Simulation summary

crystal; system; theory; remark; result
amorphous In-Ga-O with In:Ga = 1:1; "O atom (neighbours Ga at 2.01 Å (which has 5 O), In at 2.16 Å (5 O), In at 2.24 Å (4 O), In at 2.34 Å (6 O); 2.62 Å from the defect) at an O vacancy (charge +2; the missing O was bonded to 2 In and 1 Ga; nearest metals In at 2.3 Å, In at 2.4 Å, Ga at 3.3 Å, In at 3.4 Å and In at 3.6 Å)"; DFT-r2SCAN; "such values missed their lab check; a learned potential made the glass; the sign means little, as η is near 1"; "¹⁷O quadrupole coupling constant (C_Q) -3.00 MHz; asymmetry parameter η of the electric field gradient tensor 0.86"
wurtzite Al0.67Sc0.33N with Hf on 8.33% of the cation sites and C on 8.33% of the anion sites; stress-free, one quasi-random Al28Sc16Hf4C4N44 cell, lowest unconstrained path found for polarization reversal in 48 formula units; HSE06 on r2SCAN+rVV10 geometries; -; calculated band-gap energy (at the transition state) 2.43 eV
silanol-terminated SiO2 (α-cristobalite, (101) face) with 4.9 single ≡Si–OH sites per nm²; "surface O atom (bonded to Si, and to Fe of the adsorbate; accepting an H bond from O; 0.5 Å below the adsorbate-free surface's top heavy atom) beside the adsorbed product of the step O-Fe(C5H5)* + O3 → O-Fe(C5H5O3)* (earlier: FeCp2 binds at O-H and loses Cp as CpH), areal coverage of 0.61 per square nanometer"; r2SCAN ΔSCF on r2SCAN+rVV10 geometries; "its lab check passed, but had no case like this; the product may have lower forms"; O 1s XPS shift due to initial-state effects, measured from the substrate's own peak -1.02 eV
reaction Si3H8* → SiH3SiH2* + SiH3* on Si-terminated CoSi2(111) precovered with 2.7 Me-amd per nm²; 1.49 nm² cell, Me-amd: N,N'-dimethylacetamidinate; harmonic transition-state theory on optB88-vdW//rev-vdW-DF2; "the same calculation in rev-vdW-DF2 missed its lab check on clean surfaces' barriers; the layer has a lower arrangement that the search missed; the barrier may be too high, as the path starts above the reactants' lowest state; the layer rearranges into a higher form than its reference, and a lower one may exist"; "log10 kf(200 °C) in s⁻¹ -1.0; log10 kf(300 °C) in s⁻¹ 1.2; log10 kf(400 °C) in s⁻¹ 2.8; log₁₀ of the reaction probability per gas-surface collision at 300 °C, without blocking by the layer -9.9"